Calculated properties

Compound & Space group & System & Method & Remark & Result \\
\hline
orthorhombic Sb$_4$Se$_3$ & Pnma, no. 62 & at 1.5 gigapascals & N12-SX & - & calculated minimum direct energy gap 1.446 eV \\
ZrTa2NbB4 & Pmm2 & - & PBEsol & - & Θ$_D$ (elastic) 629.0 K \\
Ba3SrNb2O9 & P-3m1 & +1% uniaxial strain along [11-20] & r²SCAN & - & wavenumber of the lowest-lying optical phonon at the Brillouin zone centre (negative if imaginary) -91.28 cm^-1; direction-averaged optical dielectric constant 4.232; long-wavelength refractive index n$_∞$ averaged over polarisation directions 2.057 \\
tetragonal AgGa$_2$Ge & P4/mmm, no. 123 & - & HSE06 & - & calculated energy band gap 0.00 eV \\
cubic MnIr$_7$ & Fm-3m, no. 225 & - & SevenNet-0 (machine-learned potential) & not the ground state & cell volume per atom 14.3 Å^3/atom \\
tetragonal FePd$_2$Cu & P4/mmm, no. 123 & -0.75% [001] uniaxial strain & EAM (force field) & - & cell volume per atom 13.4 Å^3/atom \\
tetragonal Ti$_4$MoCu$_3$ & P4/mmm, no. 123 & - & HSE12s & - & electronic DOS in a window of about ±0.2 eV centered on the Fermi energy 0.611 states/eV per atom; spin polarization around the Fermi energy 4.07 %; maximum atom-resolved spin moment 1.011 μ_B \\
triclinic AuGaTe$_2$ & P1, no. 1 & (001)-plane biaxial strain: +1%, cell clamped out of plane & r2SCAN+D3(BJ) & - & mean nearest-neighbour (NN) spacing 2.579 angstrom; shortest Au nearest-neighbour distance 2.509 angstrom; largest Au–ligand distance in the first coordination shell 3.603 angstrom \\